DFT results

Within PBEsol, the point defect Ni_i in cubic GaAs (neutral charge state) (remark: rough, as an atom is too loosely held to be harmonic) is found to have a Ni–As bond-stretching stiffness for each of the 3 As atoms closest to Ni of 3.2 eV/Å² and a Ni–Ga bond-stretching stiffness for each of the 3 Ga atoms closest to Ni of 2.8 eV/Å².
The point defect Ni_i in zincblende AlAs (neutral charge state) was studied in HSE06 (remark: rough, as an atom is too loosely held to be harmonic), where its Ni–As bond-stretching stiffness for each of the 3 As atoms closest to Ni equals 3.7 eV/Å² and its Ni–Al bond-stretching stiffness for each of the 3 Al atoms closest to Ni equals 2.2 eV/Å².